| Compound | Space group | Theory | Remark | Mixing energy relative to CdO and MgO in the F-43m structure [meV/atom] |
|---|---|---|---|---|
| MgCdO<sub>2</sub> (magnesium cadmium oxide) | P-4m2 | DFT (PBEsol) | - | 0.846 |
| MgCd<sub>3</sub>O<sub>4</sub> (magnesium cadmium oxide) | P-43m | r2SCAN meta-GGA | doubtful: it includes the strain energy of another functional's geometry | 2.992 |